Calculated properties

formula; case; functional; remark; adsorption energy before reaction (negative if bound) [eV]; energy change on going from the separated reactants to the separated products [eV]; reaction energy at the most stable site found, from separated reactants to separated products [eV]; ΔE_rxn from the separated reactants to the adsorbed products, prior to desorption [eV]; energy cost of desorbing the gaseous product from the surface [eV]
β-Si3N4(0001) with 6.0 NH2 and 6.0 NH per nm²; "reaction N-WF5* + NH3 → N-WF4(NH2)* + HF (co-reactant's ligand exchange; following N-H* + WF6 → N-WF5* + HF; the grafted W is bonded to one N of the surface; one surface proton has also moved), 1.50 nm² cell"; rev-vdW-DF2//r2SCAN+rVV10; not checked against measurements; -0.38; 0.65; 0.64; 0.12; 0.53